Computed values

LaY₅Au₄ (P4/mmm)
functional: r²SCAN
electrons per atom (filled shells, La 5d): 2.5
band centre from the Fermi level (filled shells, La 5d): -0.83 eV
electrons per atom (filled shells, La 4f): 0.1
band centre from the Fermi level (filled shells, La 4f): -0.46 eV
electrons per atom (filled shells, Y 4d): 2.1
band centre from the Fermi level (filled shells, Y 4d): -2.28 eV

Gd₃FeAlS₇ (P6₃)
functional: r²SCAN
energy of formation: -1.84 eV/atom